Calculated properties

LDA gives a CuInP2S6 monolayer (CuInP2S6-type) (biaxially strained by +2%, optimized starting from a polar structure, up-polarized) (remark: the same calculation in r2SCAN+rVV10 missed its lab check) a height of the mobile cation above the layer's middle of 1.356 Å.